Crystal; Symmetry; Case; Theory; Remark; Hole conductivity effective mass (directional harmonic mean) [m_0]
ordered Ga0.25In0.25Al0.5N; P4/mmm, no. 123; under 4 GPa; revPBE; doubtful; 0.460